Computed values

Task: estimate the r2SCAN result for the (101̄0) surface plane of Zr₆CN₂ (P3̄1m) (19.6 Å film).
Answer: average nearest-neighbor distance ⟨dNN⟩ 2.233 Å, vertical distance between the film's topmost and bottommost nuclei 18.06 Å and minimum interatomic distance 2.085 Å

Task: estimate the LDA result for the (110) surface plane of Ni₃InAl₂ (P4/mmm) (6.2 Å film) (remark: doubtful: it includes the strain energy of another functional's geometry).
Answer: γ_surf 1.7 J/m^2

Task: estimate the r2SCAN+SOC result for a nitrogen dopant on a carbon site (next to 4 Si) in ordered Ge₁.₅Si₅.₅C (P1) (1 in 4).
Answer: density of electronic states g(E) within roughly 0.4 eV on either side of the Fermi level 0.133 states/eV per atom

Q: What does WC give for LiNiH3 (R-3m)?
A: The density of electronic states g(E) within roughly 0.4 eV on either side of the Fermi level is 0.140 states/eV per atom.

Q: What does r2SCAN+rVV10+SOC give for a two-dimensional crystal of uranium difluoride dioxide (R3̄m) (1 layer)?
A: The directional harmonic mean hole mass ⟨1/mh*⟩⁻¹ is 3.365 mₑ.

Task: estimate the PBEsol result for a neutral Co vacancy in Co2AgCu (I4/mmm) (36-atom cell, from the pure elements).
Answer: E_form 0.7 eV

Q: What does HSE06 give for β′-molybdic anhydride (P2₁/c) (remark: doubtful)?
A: The calculated largest energy gap near the Fermi level is 2.680 eV and the calculated HOMO-LUMO gap is 2.680 eV.
Measurements on MoO3 (α, orthorhombic) find a band gap of 3.0 eV (bulk, approximate value).

Q: What does LDA give for CoPtSi (P4/nmm)?
A: The calculated VBM–CBM gap is 0.0 eV.

Q: What does r2SCAN give for Tl₂SeCl₂Br₄ (I4/m)?
A: The electron effective mass m* is 0.40 mₑ.

Task: estimate the PBEsol result for Fe substituting for Ni (site 2 of 3) in Hf2PdNi3Al2 (P-4m2) (1 in 12).
Answer: density of electronic states g(E) within roughly 0.4 eV on either side of the Fermi level 0.633 states/eV per atom

Q: What does r2SCAN+D3(BJ) give for a two-dimensional crystal of ScSb₅Se₃Te₆ (Cm) (1 layer)?
A: The enthalpy of formation is -0.4 eV per atom.

Q: What does PBEsol give for neutral antisite gallium on the scandium sublattice in ordered Sc₀.₄In₀.₄Ga₀.₂N (R3̄m) (30-atom cell, from the pure elements)?
A: The E_form is 4.0 eV.

Task: estimate the PBEsol result for W substituting for Ti in ScTiNi4Al2 (P4/mmm) (1 in 4).
Answer: substitution energy 1.5 eV

Task: estimate the rMS-RPBEl result for an iridium dopant on a hafnium site in Co₂HfSi₂ (I4/mmm) (1 in 5).
Answer: density of electronic states g(E) within roughly 0.4 eV on either side of the Fermi level 0.501 states/eV per atom

Task: estimate the revM11 result for K3NaZn2Sn2 (Pm).
Answer: calculated largest energy gap near the Fermi level 4.471 eV and calculated HOMO-LUMO gap 4.471 eV

Task: estimate the r2SCAN result for CuZnTe₂ (P3m1).
Answer: density of electronic states g(E) within roughly 0.2 eV on either side of the Fermi level 0.479 states/eV per atom and avg. Fermi velocity vF 4.747 10⁵ m/s